DFT results

Crystal	Symmetry	Theory	Remark	Mixing enthalpy with respect to Amm2 Fe3Co5 and Amm2 Fe3Ni5 [meV atom⁻¹]
orthorhombic Fe3Co4Ni	Amm2	GGA-PBE	doubtful: it includes the strain energy of another functional's geometry	-4.955